With DFT-PBEsol, we obtain for a neutral oxygen vacancy (site 1 of 2) in tetragonal BaSrMn2O5 (P4/mmm) (36-atom cell, from the pure elements) (remark: not the ground state) a defect formation energy of 3.42 eV.